Calculated properties

WC gives wurtzite AlSb an aggregate compressional wave velocity VP of 4.693 km/s, a polycrystalline transverse sound velocity of 2.608 km/s and a θD from the mean sound velocity of 279.4 K. In the lab, AlSb (F-43m) shows a longitudinal speed of sound of 4.91 km/s and a transverse speed of sound of 2.84 km/s. In the lab, AlSb (zincblende, F-43m) shows a Debye temperature of 292 K (300 K).

r2SCAN gives InCoCa (Pnma) (at the lattice parameters of CaRhIn) an aggregate compressional wave velocity VP of 4.088 km/s, a polycrystalline transverse sound velocity of 2.158 km/s and a θD from the mean sound velocity of 257.2 K.

SevenNet-l3i5 (machine-learned potential) predicts that HgCu₃Te₄ (P4̄3m) has an aggregate compressional wave velocity VP of 2.952 km/s, a polycrystalline transverse sound velocity of 1.270 km/s and a θD from the mean sound velocity of 146.5 K.

MACE-MPA-0 (machine-learned potential) predicts that OsMoTa₂ (Fm3̄m) (at the lattice parameters of Ta₂MoFe) has an aggregate compressional wave velocity VP of 6.179 km/s, a polycrystalline transverse sound velocity of 3.118 km/s and a θD from the mean sound velocity of 415.8 K.

PET-OMat-S (machine-learned potential) gives CuRuP (F4̄3m) (at the lattice parameters of RuPtP) an aggregate compressional wave velocity VP of 5.087 km/s, a polycrystalline transverse sound velocity of 2.570 km/s and a θD from the mean sound velocity of 350.4 K.

PBEsol predicts that Fe₂RuV (P4/mmm) has an aggregate compressional wave velocity VP of 6.591 km/s, a polycrystalline transverse sound velocity of 3.578 km/s and a θD from the mean sound velocity of 523.9 K.

SevenNet-l3i5 (machine-learned potential) predicts that SnTl₂F₆ (Fm3̄m) has an aggregate compressional wave velocity VP of 1.847 km/s, a polycrystalline transverse sound velocity of 0.874 km/s and a θD from the mean sound velocity of 108.7 K.

r2SCAN gives Al₃Co₂Fe (I4/mmm) (ordered, space group I4/mmm, 67% unlike pairs) an aggregate compressional wave velocity VP of 7.917 km/s, a polycrystalline transverse sound velocity of 4.805 km/s and a θD from the mean sound velocity of 704.2 K.

r2SCAN gives Co₆WTa₅ (Immm) (at the lattice parameters of Ta₅WMo₆) an aggregate compressional wave velocity VP of 4.153 km/s, a polycrystalline transverse sound velocity of 2.389 km/s and a θD from the mean sound velocity of 310.5 K.

PBEsol predicts that CrW₄NbTiTa (R3̄m) (ordered, space group R3̄m, 100% unlike pairs) has an aggregate compressional wave velocity VP of 4.927 km/s, a polycrystalline transverse sound velocity of 2.376 km/s and a θD from the mean sound velocity of 318.6 K.

PBEsol predicts that VNbO₄ (Pmn2₁) has an aggregate compressional wave velocity VP of 5.617 km/s, a polycrystalline transverse sound velocity of 3.067 km/s and a θD from the mean sound velocity of 447.4 K.

r2SCAN gives Ag₅Mn (Cmmm) an aggregate compressional wave velocity VP of 3.882 km/s, a polycrystalline transverse sound velocity of 1.849 km/s and a θD from the mean sound velocity of 240.5 K.

r2SCAN gives Al₄Cu₂PtCo (P4mm) (remark: doubtful: it relaxed to a cell whose proportions differ from the given one's by over 8%) an aggregate compressional wave velocity VP of 5.523 km/s, a polycrystalline transverse sound velocity of 2.778 km/s and a θD from the mean sound velocity of 394.9 K.

PET-OMat-S (machine-learned potential) gives Cr₂V₁₂SiGe (Fm3̄) an aggregate compressional wave velocity VP of 6.787 km/s, a polycrystalline transverse sound velocity of 3.464 km/s and a θD from the mean sound velocity of 489.9 K.

PBEsol predicts that Pd₂CoFe₃ (C2/m) has an aggregate compressional wave velocity VP of 5.489 km/s, a polycrystalline transverse sound velocity of 2.696 km/s and a θD from the mean sound velocity of 389.0 K.

MACE-MPA-0 (machine-learned potential) gives Cd₃Nb (Pm3̄m) an aggregate compressional wave velocity VP of 4.356 km/s, a polycrystalline transverse sound velocity of 2.412 km/s and a θD from the mean sound velocity of 297.0 K.

EAM (force field) predicts that TiPdPb (F-43m) has an aggregate compressional wave velocity VP of 3.517 km/s, a polycrystalline transverse sound velocity of 1.067 km/s and a θD from the mean sound velocity of 126.0 K.

PBEsol predicts that NiFe₃ (P4/mmm) has an aggregate compressional wave velocity VP of 5.862 km/s, a polycrystalline transverse sound velocity of 2.814 km/s and a θD from the mean sound velocity of 422.9 K.

PBEsol predicts that V₂FeS₄ (C2/m) has an aggregate compressional wave velocity VP of 6.985 km/s, a polycrystalline transverse sound velocity of 4.223 km/s and a θD from the mean sound velocity of 581.8 K.

r2SCAN predicts that Al₄Ag₂PtCo (P4mm) has an aggregate compressional wave velocity VP of 4.914 km/s, a polycrystalline transverse sound velocity of 2.435 km/s and a θD from the mean sound velocity of 333.2 K.

EAM (force field) gives L12 Cu₃Ag an aggregate compressional wave velocity VP of 3.827 km/s, a polycrystalline transverse sound velocity of 1.481 km/s and a θD from the mean sound velocity of 209.7 K.

PET-OMat-S (machine-learned potential) gives Ni₂NbMg (Fm3̄m) an aggregate compressional wave velocity VP of 5.636 km/s, a polycrystalline transverse sound velocity of 2.850 km/s and a θD from the mean sound velocity of 393.1 K.

PBEsol predicts that SnAu (Cmmm) has an aggregate compressional wave velocity VP of 2.815 km/s, a polycrystalline transverse sound velocity of 0.644 km/s and a θD from the mean sound velocity of 79.22 K.

PBEsol predicts that Ag₂Mo (Immm) has an aggregate compressional wave velocity VP of 4.506 km/s, a polycrystalline transverse sound velocity of 1.895 km/s and a θD from the mean sound velocity of 252.6 K.